{"compound": "lithium bismuth indium sulfide Li2BiInS4", "space_group": "C2/c", "method": "r²SCAN", "ρ_calc [g/cc]": 4.76, "cohesive energy [eV per atom]": 3.41}
{"compound": "potassium gold arsenide K2AuAs", "space_group": "Cmcm", "method": "r²SCAN", "ρ_calc [g/cc]": 4.90, "energy relative to competing phases [meV/atom]": -56}
{"compound": "As3PS6", "space_group": "P1", "method": "r2SCAN+D4", "ρ_calc [g/cc]": 3.07, "energy relative to competing phases [meV/atom]": 40}
{"compound": "SrAg2GeS4", "space_group": "I-42m", "measured": "density 4.688 g/cm³ (tetragonal, calculated from X-ray cell)", "method": "r²SCAN", "ρ_calc [g/cc]": 4.64, "energy relative to competing phases [meV/atom]": -31}
{"compound": "barium tantalum oxide Ba2TaO4", "space_group": "I4/mmm", "method": "r²SCAN", "ρ_calc [g/cc]": 7.70, "cohesive energy [eV per atom]": 6.39, "total density of states (TDOS) at E_F [per eV per atom]": 0.29}
{"compound": "Zn2TiON2", "space_group": "Cmc21", "method": "r²SCAN", "ρ_calc [g/cc]": 5.09, "energy relative to competing phases [meV/atom]": 18, "cohesive energy [eV per atom]": 4.58}
{"compound": "Sr2CoSeO6", "space_group": "Fm-3m", "method": "r²SCAN", "ρ_calc [g/cc]": 5.87, "energy relative to competing phases [meV/atom]": 146, "cohesive energy [eV per atom]": 4.69}
{"compound": "SrBiI", "space_group": "I4/mmm", "method": "r2SCAN+rVV10", "ρ_calc [g/cc]": 6.66, "energy relative to competing phases [meV/atom]": -28, "cohesive energy [eV per atom]": 3.33, "total density of states (TDOS) at E_F [per eV per atom]": 0.18}
{"compound": "sodium lutetium silver oxide Na2LuAgO3", "space_group": "P4/mmm", "method": "r²SCAN", "ρ_calc [g/cc]": 6.74, "cohesive energy [eV per atom]": 4.60}
{"compound": "lithium calcium arsenide LiCaAs", "space_group": "Pnma", "method": "optB86b-vdW", "ρ_calc [g/cc]": 3.35, "energy relative to competing phases [meV/atom]": -84}
{"compound": "AcAsS", "space_group": "Pnma", "method": "r2SCAN+D4", "ρ_calc [g/cc]": 7.15, "total density of states (TDOS) at E_F [per eV per atom]": 0.003}
{"compound": "Ca-Au compound CaAu2", "space_group": "I4/mmm", "method": "GGA-PBEsol", "ρ_calc [g/cc]": 11.07, "total density of states (TDOS) at E_F [per eV per atom]": 0.46}
{"compound": "lithium rhodium copper antimonide LiRhCuSb", "space_group": "F-43m", "method": "r2SCAN+rVV10", "ρ_calc [g/cc]": 8.45, "energy relative to competing phases [meV/atom]": 161, "cohesive energy [eV per atom]": 3.88, "total density of states (TDOS) at E_F [per eV per atom]": 0.43}
{"compound": "Mg-Pt compound MgPt", "space_group": "P4/mmm", "method": "r²SCAN", "ρ_calc [g/cc]": 11.78, "cohesive energy [eV per atom]": 4.58, "total density of states (TDOS) at E_F [per eV per atom]": 0.282}
{"compound": "barium rhodium silicide BaRhSi", "space_group": "P4/nmm", "method": "r²SCAN", "ρ_calc [g/cc]": 5.19}
{"compound": "niobium antimonide Nb3Sb", "space_group": "Pm-3n", "measured": "density 9.126 g/cm³ (β-W)", "method": "r²SCAN", "ρ_calc [g/cc]": 9.03, "energy relative to competing phases [meV/atom]": -140, "cohesive energy [eV per atom]": 5.82, "total density of states (TDOS) at E_F [per eV per atom]": 0.33}
{"compound": "CoSn2", "space_group": "I4/mcm", "method": "r²SCAN", "ρ_calc [g/cc]": 9.04, "energy relative to competing phases [meV/atom]": 112, "cohesive energy [eV per atom]": 3.64, "total density of states (TDOS) at E_F [per eV per atom]": 0.29}
{"compound": "Ni3Pt2Si2S9", "space_group": "C2/m", "method": "r²SCAN", "ρ_calc [g/cc]": 4.47, "energy relative to competing phases [meV/atom]": 72, "cohesive energy [eV per atom]": 4.37, "total density of states (TDOS) at E_F [per eV per atom]": 0.31}
{"compound": "aluminum tantalate (AlTaO4)", "space_group": "I41md", "measured": "AlTaO4 (alumotantite, Pbcn): density 7.47 g/cm³", "method": "r²SCAN", "ρ_calc [g/cc]": 7.30, "energy relative to competing phases [meV/atom]": 42, "cohesive energy [eV per atom]": 6.99}
{"compound": "K2MnCl6", "space_group": "Fm-3m", "measured": "density 2.56 g/cm³ (K2PtCl6 type, powder, X-ray density)", "method": "r2SCAN+rVV10", "ρ_calc [g/cc]": 2.63, "energy relative to competing phases [meV/atom]": -86, "cohesive energy [eV per atom]": 3.25}
{"compound": "Ti2TcIr", "space_group": "Fm-3m", "method": "GGA-PBEsol", "ρ_calc [g/cc]": 11.12, "total density of states (TDOS) at E_F [per eV per atom]": 0.25}
{"compound": "BiSbSe2I2", "space_group": "P21/m", "method": "r2SCAN+rVV10", "ρ_calc [g/cc]": 6.31, "energy relative to competing phases [meV/atom]": 2, "cohesive energy [eV per atom]": 2.70}
{"compound": "Ni-Ir compound NiIr5", "space_group": "P-6m2", "method": "r2SCAN+rVV10", "ρ_calc [g/cc]": 20.80, "cohesive energy [eV per atom]": 7.11, "total density of states (TDOS) at E_F [per eV per atom]": 0.893}
{"compound": "lutetium nickel phosphide LuNiP", "space_group": "I41md", "method": "r²SCAN", "ρ_calc [g/cc]": 9.20, "energy relative to competing phases [meV/atom]": 11, "cohesive energy [eV per atom]": 5.40, "total density of states (TDOS) at E_F [per eV per atom]": 0.46}